Calculated properties

We ran DFT (r2SCAN) on CsPr₅Ru₉Ir₃Si₁₀Bi₂ (space group Pmm2) and found that its elastic shear modulus is 61 GPa and its E-modulus is 150 GPa.